Within PBEsol on r2SCAN+rVV10 geometries, a free-standing (101) film of 6 cation layers cut from tetragonal (P42/nmc) HfO2 (indexed on a 3.6 × 3.6 × 5.2 Å cell, bare, doped with 2 Lu for Hf and 1 O vacancy per 45 Å² cell, dopants in the second cation layer) (remark: the same calculation in r2SCAN+rVV10 missed its lab check; the doped film is only metastable; includes the doped film's leaving its phase with the dopants in the middle) is found to have a segregation energy from the film's middle (negative if favorable) of -0.169 eV per Lu.